Calculations on a selenium vacancy with an added fluorine atom near the interface of amorphous Al<sub>2</sub>O<sub>3</sub> on monolayer WSe<sub>2</sub> (1L-WSe<sub>2</sub> side of interface 1, defect-interface separation 1.6 Å) with TASK (remark: one site in one model; a metastable level in HSE06; the same calculation in HSE06 missed its lab check) yield a CTL (+1/0) referenced to the VBM of single-layer WSe<sub>2</sub> of 0.70 eV.
Calculations on an extra hydrogen atom in an interstitial position near the boundary between HfO<sub>2</sub> (amorphous) and WSe<sub>2</sub> (monolayer) (0.4 Å into monolayer WSe<sub>2</sub> from interface 2, bonded to 1 O in charge state +1 and to 1 Hf in charge state -1) with HSE06+D3(BJ) (remark: one site in one model; a metastable level; this method missed its lab check) yield a CTL (0/-1) referenced to the VBM of single-layer WSe<sub>2</sub> of 0.74 eV, an E<sub>CBM</sub>(monolayer WSe<sub>2</sub>) − ε(0/-1) of 1.01 eV, an E(0/-1) − E<sub>V</sub>, with E<sub>V</sub> of amorphous HfO<sub>2</sub> of 3.02 eV and a (0/-1) charge transition level below the CBM of amorphous HfO<sub>2</sub> of 2.53 eV.